First-principles data

crystal  symmetry  method  net magnetic moment μ [Bohr magnetons per atom]
Cs4CdP2  #166  r²SCAN+rVV10  0.0
CsGeCl3  #36  r²SCAN+rVV10  0.0
SrTiN2  #129  DFT-r2SCAN  0.0
paraelectric SbSI  -  r²SCAN+rVV10  0.0
WO2Cl2  Imm2  r²SCAN+D4  0.0
K2CoCuH6  #225  DFT-r2SCAN  0.0
CaGe2S5  #227  r²SCAN+rVV10  0.0
Ba5Nb4O15  #164  DFT-r2SCAN  0.0
Ca6La6O3(BO3)7F3  P-6  DFT-r2SCAN  0.0
Li2CrO4  R-3  DFT-r2SCAN  0.0
Zr2Si3  #59  DFT-r2SCAN  0.0
LiZn3SbSe2  Imm2  DFT-HSE06  0.0